Ta2Nb2AsP3 in Cm, neutral Ta vacancy (next to 6 P), 24-atom cell, from the pure elements
functional: LAK
remark: doubtful: it includes the strain energy of another functional's geometry
formation energy: 4.2 eV

ordered Mo₀.₅W₀.₅Te₂ in P1̄, #2, V_Te× center (site 3 of 4), relative to the pure elements, supercell of 24 atoms
functional: PET-OMat-S (machine-learned potential)
remark: doubtful: it includes the strain energy of another functional's geometry
formation energy: 3.0 eV

wurtzite silicon carbide, Liᵢ× center, in-plane strain: +1.5% biaxial, plane: (0001), cell size: 36 atoms, μ_C at the C-rich limit
functional: revPBE+D3
remark: doubtful: it includes the strain energy of another functional's geometry
formation energy: 2.8 eV

ordered CdS₀.₈Se₀.₂ in R3m, #160, Oᵢ× center, relative to the pure elements, supercell of 30 atoms
functional: r2SCAN
formation energy: 0.1 eV

wurtzite MgO in P63mc, neutral Cu interstitial, 36-atom cell, Mg-rich
functional: PBE
formation energy: 5.1 eV

GaB₂AsSb₂ in Cm, #8, B_Ga× center, relative to the pure elements, supercell of 30 atoms
functional: PBE
remark: doubtful: it includes the strain energy of another functional's geometry
formation energy: 0.9 eV

Cd₂ZnSeSTe in Pmm2, #25, V_Zn× center (next to 2 S and 2 Te), relative to the pure elements, supercell of 24 atoms
functional: PET-OMat-S (machine-learned potential)
formation energy: 2.6 eV

rock-salt TiN in Fm-3m, neutral H interstitial, 32-atom cell, Ti-rich
functional: PBEsol
formation energy: 2.3 eV

ScB₇N₈ in Cm, #8, V_N× center (site 7 of 8), relative to the pure elements, supercell of 48 atoms
functional: rev-vdW-DF2
formation energy: 8.0 eV

BaSr3F8 in Pm-3m, neutral H interstitial, 24-atom cell, from the pure elements
functional: SevenNet-l3i5 (machine-learned potential)
formation energy: 2.4 eV

barium manganese arsenide in I4/mmm, #139, V_Mn× center, relative to the pure elements, supercell of 25 atoms
functional: PBEsol
formation energy: 1.2 eV

InGaPAs in Pmm2, #25, V_As× center, relative to the pure elements, supercell of 32 atoms
functional: r2SCAN
formation energy: 2.9 eV